- trigonal VTa2C3 (#164): r2SCAN density of states within about 0.4 eV of the Fermi level 0.384 states/eV per atom
- hexagonal Co2AuNiAs2 (#189): PBE (remark: doubtful: the average over energy may be far from the value at the Fermi level itself, and can even change the other way) density of states within about 0.4 eV of the Fermi level 0.886 states/eV per atom
- monoclinic HfWO4 (#7): r2SCAN density of states within about 0.4 eV of the Fermi level 0.342 states/eV per atom
- tetragonal Y2CoGa8 (#123), +2% strain applied along the [001] axis: PBE density of states within about 0.4 eV of the Fermi level 0.369 states/eV per atom, energy relative to the unstrained cell 2.808 meV/atom, uniaxial stress, positive in tension 2.450 GPa
- Ruddlesden–Popper Sr2FeO3F, spin-polarized, FM: WC (remark: doubtful) density of states within about 0.4 eV of the Fermi level 0.320 states/eV per atom, spin polarisation near the Fermi level -59.15 %
- tetragonal MnZn3 (#123), (001) plane strained biaxially by +0.8%: PBE density of states within about 0.4 eV of the Fermi level 0.412 states/eV per atom, largest spin moment on one atom 2.735 μB; vs lab value: unstrained MnZn3 (α): ordered moment = 2.5 μB (for Mn, neutron diffraction)
- trigonal ordered PtSe1.5Te0.5 (#164): LDA density of states within about 0.4 eV of the Fermi level 0.335 states/eV per atom
- Si5C7 (Cm): LDA density of states within about 0.4 eV of the Fermi level 0.095 states/eV per atom